Computed values

Calculations on the etch step *PtF3 + *F → PtF4(g) (the Pt is an adatom, and takes F from the terrace) on (111) surface of platinum carrying 3.7 F per nm² on the terrace (cell area 1.07 nm²) with RPBE//r2SCAN+rVV10 (remark: not checked against measurements) yield a ΔE_rxn before desorption of the products of -0.01 eV and a reaction energy to the adsorbed product in its lowest form found of -0.20 eV.
Calculations on wurtzite AlN with 25% Zn and 8.33% W on the cation sublattice (stress-free, Al32Zn12W4N48 SQS supercell, one configuration, monodomain) with HSE (remark: not checked against measurements) yield a stress-form piezoelectric constant (e33) of 1.27 C/m², a stress-form piezoelectric constant (e31) of -0.36 C/m², a stress-form piezoelectric constant (e15) of -0.24 C/m² and an effective piezoelectric stress coefficient e31,f of a clamped film of -0.79 C/m².